Computed values

Crystal	Case	Method	Remark	log10(k<sub>f</sub>/s⁻¹) at 200 °C	log10(k<sub>f</sub>/s⁻¹) at 300 °C	log10(k<sub>f</sub>/s⁻¹) at 400 °C	log10 of the reverse reaction rate per site in s⁻¹ at unit coverages and 300 °C
surface reaction BH<sub>3</sub>* → BH<sub>2</sub>* + H* over Mo(321) in the presence of 1.8 adsorbed acac groups per nm²	1.67 nm² cell, acac: acetylacetonate	harmonic transition-state theory on optB88-vdW//rev-vdW-DF2	the same calculation in rev-vdW-DF2 missed its lab check on clean surfaces' barriers; the layer has a lower arrangement that the search missed	12.9	13.0	13.0	7.9